DFT results

Ag1 Au4 Y1 [P6/mmm, no. 191]
functional: r2SCAN
electrons per atom (filled shells, Y 4d): 2.1
band centre from the Fermi level (filled shells, Y 4d): -3.08 eV
electrons per atom (filled shells, Ag 4d): 9.8
band centre from the Fermi level (filled shells, Ag 4d): -4.60 eV
electrons per atom (filled shells, Au 5d): 9.7
band centre from the Fermi level (filled shells, Au 5d): -4.42 eV

CaAgIn2 [Cmcm]
functional: r2SCAN
interband ε2 (3 eV): 13
interband ε2 (5 eV): 3.6

MgPt2In4 [R-3m]
functional: r2SCAN
states at Fermi level with spin-orbit coupling: 0.39 per eV per atom

Al1 Ir1 Rh1 Y2 [Imm2, no. 44]
functional: r2SCAN
permittivity at 633 nm (ε1): 1.5
permittivity at 633 nm (ε2): 13